the gas-phase abstraction Co(tmeda)Cl2 + CH3 → Co(tmeda)Cl + CH3Cl (tmeda: tetramethylethylenediamine) was studied in r2SCAN-D4//ωB97X-D3(BJ) (remark: the same calculation in ωB97M-V missed its lab check on activation energies; the saddle lies below the separated products), where its activation enthalpy at 298 K (from separated reactants, triplet path) equals 65.7 kJ/mol.

Si substituting for Ti at the (131) twin boundary in C54 TiSi2 (solute coverage 1.37 nm⁻², axes a < b < c) was studied in PBEsol + Landauer transport (remark: the same calculation in r2SCAN missed its lab check on pure metals' clean boundaries; may not be converged), where its specific resistance added to the clean boundary's equals -0.13 fΩ m², its specific resistance equals 1.79 fΩ m², its mean electron reflection probability equals 52.8 % and its Landauer conductance per area equals 0.2946 ×10¹⁵ S/m².

Al(C2H5)3* + TaCl5* -> Al(C2H5)3Cl* + TaCl4* on Al-terminated Al3Ta (110) was studied in harmonic transition-state theory on RPBE//rev-vdW-DF2 (remark: the program warned about an electronic state; close to its periodic image, so may depend on the cell's size; a lower path, on which other bonds change too, may exist; a much lower path may exist; no saddle was found on the path; further bonds break past the saddle), where its log10 of the forward rate constant in s⁻¹ (200 °C, per site at unit coverages) equals -7.6, its log10 of the forward rate constant in s⁻¹ (300 °C, per site at unit coverages) equals -3.9, its log10 of the forward rate constant in s⁻¹ (400 °C, per site at unit coverages) equals -1.3 and its log10 of the backward rate constant in s⁻¹ (300 °C, per site at unit coverages) equals -14.5.

the transition state of the gas-phase reaction CH3CH2SH + Si(OH)3(Si(OH)3) → SiH(OH)3 + Si(OH)3(SCH2CH3) (singlet path; second reactant: a molecular model of an oxygen vacancy, which is an Si-Si bond; surface modeled: silica) was studied in ωB97X-D3(BJ), where its H-S distance (breaking bond) equals 1.36 Å, its H-S Mayer bond order (breaking bond) equals 0.86, its Si-Si distance (breaking bond) equals 2.96 Å, its Si-Si Mayer bond order (breaking bond) equals 0.55, its H-Si distance (forming bond) equals 2.54 Å and its H-Si Mayer bond order (forming bond) equals 0.10.

A Zn atom (bonded to 4 O; 3.74 Å from the defect) at an O vacancy holding one H (charge +1; as H on metal; the missing O was bonded to 1 Ga and 3 Zn; nearest metals Zn at 1.7 Å, Zn at 1.8 Å, Zn at 2.6 Å, Ga at 3.2 Å and Ga at 3.2 Å) in amorphous Ga-Zn-O with Ga:Zn = 1:1 was studied in HSE06 on r2SCAN geometries (remark: such values missed their lab check; a learned potential made the glass; includes a lasting rearrangement of the glass; the sign means little, as η is near 1), where its quadrupole coupling C_Q of ⁶⁷Zn equals -28.5 MHz.

Within RPBE//rev-vdW-DF2, the reaction Ti(N(CH3)2)CpN* + H* → TiCpN* + HN(CH3)2* on N/Ti-terminated TiN(100) (remark: the saddle is only one stage's, and another may be higher; DFT didn't follow the whole path) is found to have an activation barrier from the separately adsorbed reactants of 0.83 eV.

Within HSE06 on r2SCAN+rVV10 geometries, free-standing GeO2 in the rutile structure (P42/mnm, (101) slab, thickness = 3 cation layers) (without adsorbed species) (remark: not checked against measurements; it may have no barrier to the lower form; only metastable; the k-mesh can miss a band edge) is found to have an electron affinity (from the bulk band edge, mean of both faces) of 4.67 eV.

the CH3NC(C)O/Ru(10-11) adsorption system was studied in optB88-vdW//rev-vdW-DF2 (remark: the same calculation in rev-vdW-DF2 missed its lab check), where its formation energy (against CH4(g), H2O(g), NH3(g) and H2(g)) equals 2.69 eV.

An In atom (bonded to 6 O at 2.10 to 2.39 Å) in amorphous In-Ga oxide (In:Ga = 2:1) (defect-free, quenched sample 2) was studied in LAK on r2SCAN geometries (remark: such values missed their lab check, which had only other elements; a learned potential made the glass), where its quadrupole coupling C_Q of ¹¹⁵In equals 212 MHz.

sphalerite-structure Al0.75Sc0.25N:Ga (33.3 at.% of cations) (stress-free, Al20Ga16Sc12N48 SQS supercell, one configuration) was studied in PBEsol (remark: not checked against measurements), where its energy relative to the wurtzite phase equals 70.9 meV per formula unit.

Within transition-state theory on rev-vdW-DF2//r2SCAN+rVV10, the reaction MeSH → CH3S* + H* (by C-H scission; MeSH = methanethiol) on bare (110) face of molybdenum (in-plane cell area 1.12 nm², pressure of the gas 10 Pa) (remark: this method missed its lab check on sticking probabilities; assumes that the H is carried off; with estimated vibrations) is found to have a log10 of the net rate per site in s⁻¹, ignoring competing reactions (150 °C) of 4.5, a log10 of the net rate per site in s⁻¹, ignoring competing reactions (250 °C) of 4.5, a log10 of the net rate per site in s⁻¹, ignoring competing reactions (350 °C) of 4.5 and a log10 of the net rate per site in s⁻¹, ignoring competing reactions (450 °C) of 4.5.

Nd-doped rocksalt AlN with 8.33% of the cation sites substituted (stress-free, Al44Nd4N48 SQS supercell, one configuration) was studied in r2SCAN+rVV10, where its volume per cation site equals 18.42 Å³.

An O atom (bonded to 3 In and 1 Ga; 3.23 Å from the defect) at an O vacancy holding one H (charge -1; as H on metal; the missing O was bonded to 1 In, 1 Ga and 1 Zn; nearest metals In at 1.9 Å, Ga at 2.1 Å, Zn at 2.1 Å, Ga at 2.8 Å and Ga at 3.2 Å) in InGaZnO4 in the amorphous phase was studied in r2SCAN (remark: such values missed their lab check; a learned potential made the glass; it may ionize in a larger cell; metals trap two of the electrons, and in HSE06 such forms are almost never as stable as charge +1), where its quadrupole coupling C_Q of ¹⁷O equals 2.34 MHz and its field-gradient asymmetry η equals 0.58.

the gas-phase ion-pair formation e⁻ + Si(O)Me2 → Si(O)Me⁻ + CH3⁺ + e⁻ was studied in ωB97M-V//ωB97X-D3(BJ) (remark: not checked against measurements), where its thermochemical threshold energy at 0 K equals 11.48 eV.

Within r2SCAN+rVV10, the reaction HI(g) → I(surface) + 1/2 H2(g) on initially bare Cu(100), after adsorbing 7.9 I per nm² (1.01 nm² cell) (remark: this method missed its lab check; a rebuilt layer, which a real surface needn't reach) is found to have a mean reaction energy (from zero up to this coverage) of -1.67 eV.

the gas-phase reaction AlF3(AsH3) → AlF3 + AsH3 was studied in ωB97M-V//PBE0-D3(BJ) (remark: this method missed its lab check), where its bond dissociation enthalpy at 298 K equals 65.2 kJ/mol, its Gibbs energy of reaction at 298 K and 1 bar equals 26 kJ/mol, its Gibbs energy of reaction at 500 K and 1 bar equals -2 kJ/mol and its Gibbs energy of reaction at 700 K and 1 bar equals -29 kJ/mol.

gaseous BF3(NCMe) (name: (acetonitrile)trifluoroboron) was studied in binary-encounter-Bethe (BEB) theory on Hartree-Fock orbitals with an ωB97M-V threshold (remark: not checked against measurements; its ionization threshold is unsure), where its peak total electron-impact ionization cross section equals 9.69 Å² and its electron energy at the peak of the ionization cross section equals 102 eV.

Within r2SCAN, interstitial H in amorphous Ga-Zn oxide (Ga:Zn = 5:1) (174-atom sample no. 2) (remark: a learned potential made the glass; not checked against measurements) is found to have a mean energy over all O sites, relative to the most stable form found (charge +1) of 0.67 eV and a standard deviation of the energy over all O sites (charge +1) of 0.36 eV.

Y on Al's site (3.6 Å into the amorphous Al2O3 from the electrode's outer plane; nearest its centre are Y at 0.0 Å, O at 2.2 Å and O at 2.3 Å) in a stack of sandwich of non-crystalline Al2O3 between TiN(001) slabs (oxygen content raised by 5.2 atoms per nm²) was studied in PBEsol on r2SCAN geometries (remark: atoms' shifts narrowly missed their lab check; one small model of the interface; the stack has a lower, rebuilt form; includes a wider rearrangement of the stack; atoms move off their sites), where its initial-state O 1s binding-energy shift caused by the defect (one atom 2.7 Å from the defect's centre) equals 1.10 eV, its initial-state Al 2p binding-energy shift caused by the defect (mean over 2 atoms 3.2 Å from the defect's centre, the lower in value of 2 sorts there) equals 0.20 eV, its initial-state Al 2p binding-energy shift caused by the defect (one atom 3.2 Å from the defect's centre, the higher in value of 2 sorts there) equals 0.60 eV, its initial-state Al 2p binding-energy shift caused by the defect (one atom 3.3 Å from the defect's centre) equals 0.22 eV, its initial-state O 1s binding-energy shift caused by the defect (one atom 3.4 Å from the defect's centre, the lower in value of 2 sorts there) equals -0.03 eV and its initial-state O 1s binding-energy shift caused by the defect (one atom 3.4 Å from the defect's centre, the higher in value of 2 sorts there) equals 0.30 eV.

Within a collision-limit estimate on CCSD(T)//PBE0-D3(BJ), the gas-phase reaction Sb(iBu)Cl2 → SbCl2 + iBu (remark: not checked against measurements) is found to have a log10 of an upper bound on the high-pressure rate constant in s⁻¹ (200 °C) of -7.2, a log10 of an upper bound on the high-pressure rate constant in s⁻¹ (300 °C) of -2.5 and a log10 of an upper bound on the high-pressure rate constant in s⁻¹ (400 °C) of 0.9.

An F atom (bonded to H; accepting an H bond from O) of intact adsorbed HF on a-HfO2 (6.7 OH/nm²) (coverage 0.84 × 10¹⁴ cm⁻²) was studied in r2SCAN ΔSCF on r2SCAN+rVV10 geometries (remark: not checked against measurements; one small patch, and a learned potential made the glass; partly dissociated, with a bond stretched by over 18%; at best metastable, as a reacted form is lower), where its core-level F 1s binding-energy shift (relative to F bonded to H in gaseous HF) equals -5.05 eV, its initial-state part of the F 1s shift (relative to F bonded to H in gaseous HF) equals -2.22 eV and its final-state (screening) part of the F 1s shift (relative to F bonded to H in gaseous HF) equals -2.83 eV.

Within optB88-vdW//rev-vdW-DF2, the reaction Al(C2H5)3Cl* + Ti(N(CH3)2)2Cl* → Ti(N(CH3)2)2(C2H5)Cl* + Al(C2H5)2Cl* on Al-terminated Al3Ti(110) (remark: this method puts whole depositions too far uphill) is found to have a reaction energy (each species adsorbed separately) of 0.03 eV.

(Al, V) co-doped rutile TiO2 with 1 Al and 1 V on Ti sites in 8 formula units (lowest in energy of the arrangements tried, relaxed to σ_ij = 0, P1 space group, indexed on the ideal rutile cell with a ≤ b) was studied in PBEsol (remark: not checked against measurements), where its lattice constant a equals 4.582 Å, its lattice constant b equals 4.585 Å, its lattice constant c equals 2.917 Å, its volume per formula unit equals 30.64 Å³ and its largest deviation of a cell angle from 90° equals 1.0 degrees.

Within ωB97X-D3(BJ), the post-reactive complex for SiF4 + Zn(C2H5)2 → SiF3CH2CH3 + Zn(C2H5)F (ligand exchange, gas phase) (calculated as a singlet) is found to have a Zn-F distance (bond that the reaction forms) of 1.78 Å and a Zn-F Mayer bond order (bond that the reaction forms) of 0.70.

Within r2SCAN+rVV10, polar o-ZrO2 with 6.25% of the cations replaced by Ge (zero stress, single Zr30Ge2O64 SQS, single domain, axis 1 ∥ long axis, axis 3 ∥ P (fluorite reference)) (remark: not checked against measurements) is found to have a piezoelectric constant e33 of -1.89 C/m², a piezoelectric constant e31 of -2.29 C/m², a piezoelectric constant e32 of -2.16 C/m², a piezoelectric constant e15 of -0.39 C/m² and a piezoelectric constant e24 of 1.04 C/m².

titanium adatom on free-standing single-layer 1T-PtS2 was studied in r2SCAN+rVV10, where its most stable charge with Fermi level in mid gap equals 0.00 e.

An O atom (of a hydroxyl; neighbours Zn at 2.04 Å (which has 4 O), In at 2.21 Å (6 O), In at 2.25 Å (6 O); H at 1.008 Å; 1.01 Å from the defect) at interstitial H (charge +1; as a hydroxyl; nearest metals In at 2.3 Å, Zn at 2.5 Å, In at 2.6 Å, In at 2.6 Å and In at 2.9 Å) in amorphous In-Zn-O with In:Zn = 1:1 (spectrum broadened by 1 eV, photon energies calibrated using the experimental ZnO peak) was studied in r2SCAN with a full core hole (remark: not checked against measurements; a learned potential made the glass), where its peak cross-section of the O K-edge absorption (1st of 2 peaks) equals 0.72 Mb and its peak cross-section of the O K-edge absorption (2nd of 2 peaks) equals 1.32 Mb.

Within B3LYP-D4/C-PCM, the first transition state in the aqueous cleavage of the Si-O bond of Si(OSiH3)2(OH)-OSiH3 (a cluster model of SiO2) by HF with H3PO4 (3 further explicit waters, etchant at 1 mol/L, its parts already together, associative path; at this point: Si-F forms) is found to have a Si-O distance (bond to the leaving group) of 1.633 Å, a magnitude of the imaginary frequency of 131 cm-1, a Si-F distance (forming bond) of 2.142 Å and an angle between the forming bond and the bond to the leaving group of 82 degrees.

antipolar o-ZrO2 (Pbca) containing 3.12% La and 3.12% Ga on a cation basis plus compensating V_O on 1.56% of the O sublattice (stress-free, Zr30LaGaO63 SQS supercell, one configuration) was studied in r2SCAN+rVV10, where its effective coordination number of O equals 3.4 and its mean bond length of O equals 2.142 Å.

Within r2SCAN, an O atom (bonded to 4 In; 2.60 Å from the defect) at an O vacancy holding two H (charge 0; as two H on metals; the missing O was bonded to 4 In; nearest metals In at 1.8 Å, In at 2.4 Å, In at 2.5 Å, In at 3.1 Å and In at 3.7 Å) in In2O3 in the amorphous phase (remark: such values missed their lab check; a learned potential made the glass) is found to have a quadrupole coupling C_Q of ¹⁷O of -2.00 MHz and a field-gradient asymmetry η of 0.84.

Within PBEsol on r2SCAN+rVV10 geometries, Mg substituting for Al paired with O substituting for N at the 180° domain wall on (21-30) in wurtzite AlN (IDB* wall with one kink per 2.5 unit cells, moving by kink propagation, q = 0, defect sites (0.333, 0.667, 0) and (-0.333, 0.333, 0) in the non-polar parent cell, wall area per defect 82 Å²) (remark: not checked against measurements) is found to have a highest overall climb for the wall to pass the defect (easier direction) of 1.148 eV, a highest overall climb for the wall to pass the defect (harder direction) of 1.182 eV and a barrier for the same area of wall without the defect of 0.940 eV.

An ordered monolayer of C6H6O (R-OH → RO* + H*, R = phenyl, H* on a surface anion) on bare (0001) surface of α-Al2O3 was studied in optB88-vdW on rev-vdW-DF2 geometries (remark: not checked against measurements; a small difference, which magnifies errors), where its reaction energy per added molecule (on going from 2.56 to 3.41 per nm², negative if favourable) equals -2.3 eV and its reaction energy per added molecule (on going from 3.41 to 5.11 per nm², negative if favourable) equals -1.7 eV.